DFT results

| Compound | Space group | System | Theory | Remark | Result |
|---|---|---|---|---|---|
| a-In-Zn-O (In:Zn = 1:3) containing an O_i defect | - | at a site where it rests at charge 0 as a peroxide ion, with O bonded to Zn at 2.00 Å, Zn at 2.08 Å, Zn at 2.22 Å, and O bonded to Zn at 2.04 Å, In at 2.13 Å, Zn at 2.13 Å | DFT (r2SCAN) | a learned potential made the glass; not checked against measurements, and a related check on crystals missed; one site in one model | ε(0/2-) − Ev 0.37 eV |
| SiC | P6₃mc | cleavage along the (101̄0) plane, 4H polytype, cut between atomic planes 0.89 Å apart, with Si and C outermost on both sides | DFT (r2SCAN) | not checked against measurements | relaxed cleavage energy (sum over both faces, 1×1 cell) 6.39 J m-2; rigid W_sep (both faces together, unrelaxed) 7.58 J m-2; theoretical cohesive strength for rigid-block separation 56.3 GPa; opening displacement at peak traction 0.54 Å; ideal work of separation per severed bond (no relaxation) 3.66 eV |
| zinc-blende InP | F4̄3m | Ga_P center, net spin 3 μB at charge +1 and 2 μB at charge 0 | DFT (r2SCAN) | the same atoms are lower as another defect; the spin is unsure; such barriers missed their lab check, and real ones can be far lower | nonradiative electron capture barrier in the Marcus approximation, charge state +1 before capture 0.35 eV; hole capture barrier Eb (classical, CCD, initial charge state q = 0) 0.00 eV; activation barrier for capture of a hole at charge 0, Marcus model 0.00 eV |
| an O vacancy with added H near the interface of amorphous Al2O3 on amorphous InGa3Zn2O8 | - | 2.6 Å into the amorphous InGa3Zn2O8 from interface 1 | DFT (r2SCAN) | one site in one model; shallow levels aren't counted; the passivant doesn't stay bonded at the defect; includes a wider rearrangement of the stack | charge state stable throughout the band gap of amorphous InGa₃Zn₂O₈ 3 e |
| amorphous HfO2 with 6.7 OH per nm² | - | reaction O-H* + Hf(MeCp)2Me(OMe) → O-Hf(MeCp)2Me* + MeOH (Hf(MeCp)2Me(OMe) = methoxo(methyl)bis(methylcyclopentadienyl)hafnium) at a full inhibitor layer of aniline (bound by aniline + OH* → C6H6N* + H2O; 4.2 per nm²), less one molecule per cell,, 1.19 nm² cell, gas at 10 Pa | transition-state theory on HSE06-D3(BJ)//r2SCAN+rVV10 | not checked against measurements; a surface atom is drawn up, over an unknown barrier; an unconfirmed saddle; one patch of a glass that a learned potential made; with estimated vibrations | common logarithm of the net per-site reaction rate in s⁻¹ at 150 °C, competition from other reactions ignored -20.6; common logarithm of the net per-site reaction rate in s⁻¹ at 250 °C, competition from other reactions ignored -17.5; common logarithm of the net per-site reaction rate in s⁻¹ at 350 °C, competition from other reactions ignored -15.3 |
| the gas-phase dissociation GaF3(PMe3)⁻ (in loosely held pieces) → GaF3⁻ + PMe3 | - | - | ωB97M-V//ωB97X-D3(BJ) | not checked against measurements | D(0 K) 0.36 eV |
| Ni2Ga | P63/mmc | r2SCAN structure | DFT (r2SCAN) | the lattice has imaginary phonons at 295 K in one or more functionals | resistivity–mean free path product for transport along a, constant-λ approximation 9.40 ×10⁻¹⁶ Ω m²; resistivity–mean free path product for transport along c, constant-λ approximation 23.7 ×10⁻¹⁶ Ω m²; ρ0λ from the directionally averaged conductivity in the constant-mean-free-path approximation 11.8 ×10⁻¹⁶ Ω m² |
| gaseous GeHFCl | - | name: chlorofluorogermyl radical | B2GP-PLYP-D3(BJ)//ωB97X-D3(BJ) | not checked against measurements | vertical IP 9.65 eV; adiabatic IP 8.48 eV; vertical first electron affinity 1.99 eV; EA (adiabatic) 2.80 eV; vertical detachment energy of the anion 3.37 eV |
| the first transition state in the aqueous cleavage of the Si-O bond of Si(OH)3-OH by acetic acid | - | 3 further explicit waters, etchant at 1 mol/L, associative path; at this point: Si-O forms and H transfer | B3LYP-D4/C-PCM | - | silicon–oxygen separation along the bond to the leaving group 1.666 Å; magnitude of the imaginary vibrational frequency 273 cm^-1; Si···O distance for the bond being formed 2.009 Å; entering group–reaction centre–leaving group angle 85 ° |
| gas-phase reaction SbCl2(NCO) → SbCl2 + NCO | - | - | r2SCAN-D4//PBE0-D3(BJ) | not checked against measurements | bond dissociation enthalpy (BDE) at 298 K 316.7 kJ/mol |
| gas-phase dissociation Sc(MeCp)2 → Sc(MeCp) + MeCp | - | - | r2SCAN-D4//ωB97X-D3(BJ) | not checked against measurements | bond strength (BDE, 0 K) 4.24 eV |
| product complex of the gas-phase reaction Hf(N(CH3)2)3Cp + Si(NH2)4 → Hf(NHSi(NH2)3)(N(CH3)2)2Cp + HN(CH3)2 | - | singlet; second reactant: a molecular model of an amino group; surface modeled: silicon nitride | ωB97M-V//ωB97X-D3(BJ) | not checked against measurements | H_rel (298 K, separated reactants as zero) -63.6 kJ/mol |
| isolated system of one neutral manganese atom and one neutral cadmium atom | - | lowest electronic state found, classical scattering by the repulsive part of the potential, by centre-of-mass energy | scalar-relativistic LDA | not checked against measurements | MTCS at 100 eV 4.26 Å²; MTCS at 300 eV 2.58 Å²; MTCS at 1000 eV 1.40 Å²; MTCS at 3000 eV 0.750 Å² |
| corundum (Al₂O₃) | - | Si_Al–C_O pair, charge -1, C1 symmetry, local vibrational mode: the 2nd highest of 2 | DFT (r2SCAN) | its lab check passed, but had no case like this | Δω_harm (²⁸Si→³⁰Si at defect Si) -0.8 cm^-1; ¹²C→¹³C isotope shift of the harmonic frequency for the defect's C atom -27.5 cm^-1 |
| gas-phase dissociation Ga(EtCp)Me → GaMe + EtCp | - | - | B2GP-PLYP-D3(BJ)//ωB97X-D3(BJ) | not checked against measurements | bond strength (BDE, 0 K) 1.31 eV |
| clean Ru(0001) | - | Cl atom (in Cl3OW; bonded to W, and to 2 Ru of the surface) of reacted WOCl4 (split into Cl3OW (on Ru) and Cl (on Ru)), coverage 0.99 per nm² | r2SCAN on r2SCAN+rVV10 geometries | other products may be lower | atoms-in-molecules (AIM) charge on Cl in the ground state -0.51 e; Cl Bader charge (core-hole state, incl. hole charge) -0.04 e; Bader electrons gained by the adsorbate upon core-hole creation (overestimates the charge transfer) 0.66 |
| (N₂)_i in a-InGaO (In:Ga = 1:5) | - | charge 0, as an N2 molecule, with N bonded to no metal, and N bonded to no metal | DFT (r2SCAN) | a learned potential made the glass | bond distance R_N–N 1.095 Å; highest harmonic LVM wavenumber of the defect in a rigid host 2372 cm^-1; mean QTAIM charge of those N atoms -0.05 e |
| AlRh | Pm3̄m | freestanding 0.42-nm-thick (110)-oriented thin film, 2 atomic layers, 300 K, current along [1-10] | DFT (r2SCAN) | not checked against measurements | conductance per unit width in the ballistic limit 5.61 G₀/nm; ballistic conductance per unit cross-sectional area 1.03 ×10¹⁵ S/m²; bulk-normalized ballistic conductance per area 2.51; fraction of bulk conductivity at the same constant scattering time 1.94 |
| polar orthorhombic (Pca21) Hf₀.₅Zr₀.₅O₂ with Pb on 6.25% of the cation sites and compensating vacancies on 3.12% of the O sites | - | stress-free, one quasi-random Hf15Zr15Pb2O62 cell, uniform polarization reversal with oxygen crossing the cation planes, through Pbcm | r2SCAN+rVV10 | - | mean anion displacement between the two polarization states, relative to the cations 0.664 Å; mean effective charge of an anion over its switching displacement -2.09 e |
| gaseous B(SiH3)3 | - | name: tris(silyl)borane | PBE0-D3(BJ)//ωB97X-D3(BJ) | not checked against measurements | vertical IP 9.68 eV; ionization energy (adiabatic, cation rearranged) 8.49 eV; vertical first electron affinity 1.66 eV; EA (adiabatic) 2.07 eV; vertical detachment energy of the anion 2.37 eV |
| gas-phase addition pathway from OsO₄ + SiH₄ to OsH(O)₃(SiH₃O) | - | - | r2SCAN-D4//ωB97X-D3(BJ) | not checked against measurements | activation enthalpy ΔH‡ at 298 K for the singlet pathway from isolated reactants 124.5 kJ/mol |
| an O vacancy holding one H in amorphous In-Zn oxide (In:Zn = 1:5) | - | mean over sites, Fermi level at the conduction band minimum, against ½O2 and ½H2 | DD-PBE0 | a learned potential made the glass; not checked against measurements; some of its traps are shallow in r2SCAN, and may ionise in a larger cell | defect formation energy, q = -1 4.20 eV |
| bare Mo(110) | - | reaction [C5H7O2]* + MoCp2H2 → H* + [C5H7O2]MoH(C5H5)2* (MoCp2H2 = bis(cyclopentadienyl)dihydridomolybdenum) at a full inhibitor layer of acetylacetone (enol) (bound by Hacac → C5H7O2* + ½ H2; 3.3 per nm²), 1.54 nm² cell, gas at 10 Pa | transition-state theory on rev-vdW-DF2//r2SCAN+rVV10 | not checked against measurements; from a constrained structure, not a true saddle; its electronic state is in doubt; with estimated vibrations | log10 k_fwd (k_fwd in s⁻¹, adsorbed reactant) at 250 °C -50.1 |
| the gas-phase dissociative electron attachment e⁻ + SiH2(OiPr) → SiH(OiPr) + H⁻ | - | - | r2SCAN-D4//ωB97X-D3(BJ) | not checked against measurements | thermodynamic threshold energy at 0 K 1.86 eV |
| gas-phase dissociative electron attachment e⁻ + InH2(NMe3) → InH2⁻ + NMe3 | - | - | B2GP-PLYP-D3(BJ)//ωB97X-D3(BJ) | not checked against measurements | thermodynamic threshold energy at 0 K -0.49 eV |
| NbC | Fm3̄m | molybdenum diffusing by the vacancy mechanism, on Nb's site, paired with a vacancy of Nb | DFT (r2SCAN) | - | QTAIM charge of Mo in the ground-state configuration 1.42 e; magnetic moment of Mo in the lowest-energy state 0.0 μB; relaxation volume in the lowest-energy state -4.6 Å3; nearest molybdenum-carbon separation in the lowest-energy state 2.15 Å |
| a stack of amorphous Al2O3 between Pt(111) electrodes | - | interface 1 | DFT (PBEsol) | one small model of the interface; the same calculation in HSE06 failed its lab check on electron barriers | p-type SBH, EF − E_VBM(oxide) 1.46 eV |
| gas-phase H-loss channel [GaH₂Cl]⁺ → [GaHCl]⁺ + H | - | - | ωB97M-V//ωB97X-D3(BJ) | not checked against measurements | D(0 K) 0.13 eV |
| HfSiO₄ | I4₁/amd | Hᵢ–B_Si pair, in its lowest form at each charge | DD-r2SCAN | the supercell may bias an open shell's anisotropy; not checked against measurements | lowest principal elastic dipole moment at charge +1 and EF = Ev (positive sign: defect expands the lattice) -10.6 eV; intermediate principal value of the elastic dipole tensor (positive = expansive) for charge state +1, Fermi level at the VBM -10.0 eV; largest principal value of the elastic dipole tensor in charge state +1 with the Fermi level at the VBM (positive for lattice expansion) 3.3 eV |
| Ca and Zr co-doped wurtzite GaN (25% and 25% of cation sites, respectively) | - | stress-free, one quasi-random Ga24Ca12Zr12N48 cell, uniform polarization reversal through the layered hexagonal structure | DFT (r2SCAN) | the same calculation in r2SCAN+rVV10 missed its lab check; real films switch at far lower fields | Ec (intrinsic, max. path slope, forward) 12.3 MV/cm; intrinsic Ec from the steepest slope of the path (backward) 13.6 MV/cm |
| interstitial H in amorphous In-Ga-Zn oxide (In:Ga:Zn = 5:1:3) | - | - | HISS + transition-state theory with r2SCAN prefactors | a learned potential made the glass; the activation energy is too high, to judge by measurements | σEa of the defect diffusion coefficient over samples, charge +1, 100 to 400 °C 0.17 eV |
| amorphous Si3N4 with 4.3 NH2 and 4.3 NH per nm² | - | reaction [C4H7O2]* + HfCl4 → Cl* + [C4H7O2]HfCl3 at a full inhibitor layer of butanoic acid (bound by nPrCOOH + NH2* → C4H7O2* + NH3; 4.3 per nm²), less one molecule per cell,, 1.16 nm² cell | rev-vdW-DF2//r2SCAN+rVV10 | not checked against measurements; its edge-sharing tetrahedra may be unusually reactive; one patch of a glass that a learned potential made; the slab has a lower form | reaction energy from the separated reactants to the adsorbed products -0.68 eV; ΔE, separated reactants → separated products 0.29 eV |